With DFT (PBEsol), we obtain for Ga4HfV2 in #139 (remark: without LO-TO splitting) a highest zone-center phonon frequency of 307 cm⁻¹.